Calculated properties

Q: What does r²SCAN+rVV10 give for single strontium atom on free-standing monolayer 1H-MoS2 with O in place of both S atoms of one column (at the highest point of the minimum-energy path through the sheet)?
A: The minimum Sr–S distance is 2.99 Å and the deformation energy of the sheet is 7.66 eV.